According to HSE06, the (010) surface of monoclinic Mg2TaN3 in C2/m (13.9 Å thick film) has an E_vac − E_VBM of 5.0 eV.
According to r²SCAN, a neutral Zr vacancy (site 4 of 4) in HfZr4TiN6 in Pm (24-atom cell, from the pure elements) has a ΔEf of 2.8 eV.
At the r²SCAN+SOC level, ZrAuIn in F-43m (remark: doubtful: it includes the strain energy of another functional's geometry) shows a heat of formation of -0.7 eV/atom.
According to r²SCAN, a gallium atom occupying an indium lattice site (site 3 of 3) in monoclinic In6AlP7 in C2 (sublattice concentration 1/12) has an energy of substitution of -0.2 eV.
According to PBEsol, C substituting for N in Ba8AuN2 in P-1 (1 in 6) has a mean density of states in a window of roughly ±0.4 eV centred on EF of 0.923 states/eV per atom.
According to r²SCAN, the (11-20) surface of rhombohedral SrCaNF in R3m (10.8 Å thick film) has an electron affinity (EA) of 1.6 eV.
At the r²SCAN level, triclinic SrAg2BiF8 in P-1 shows a lattice parameter a of 4.067 Å, a b-axis length of 5.605 Å and a lattice parameter c of 7.997 Å.
According to optPBE-vdW, the (100) surface of Ir3Ni in I4/mmm (3.7 Å film) (remark: doubtful: it includes the strain energy of another functional's geometry) has a specific surface energy of 2.8 J m-2.